{"compound": "H", "space_group": "Pa-3", "method": "r²SCAN+rVV10", "field gradient Vzz (H) [×10²¹ V/m²]": 3.26, "field gradient's asymmetry (H)": 0.00, "quadrupole coupling size (H) [MHz]": 0.225, "highest NQR line (H) [MHz]": 0.169}
{"compound": "CsBiGeS4", "space_group": "P21/c", "method": "r²SCAN+rVV10", "field gradient Vzz (Cs) [×10²¹ V/m²]": 5.79, "field gradient's asymmetry (Cs)": 0.12, "quadrupole coupling size (Cs) [MHz]": 0.480, "highest NQR line (Cs) [MHz]": 0.103, "field gradient Vzz (Bi) [×10²¹ V/m²]": 10.2, "field gradient's asymmetry (Bi)": 0.49}